Calculated properties

We ran DFT (r2SCAN) on Fe₂Ni₃Pt₄ [Fmm2, No. 42] (remark: doubtful: it includes the strain energy of another functional's geometry) and found that its energy of mixing from Fe5Pt4 and Ni5Pt4 in the I4/mmm structure is -82.01 meV/atom.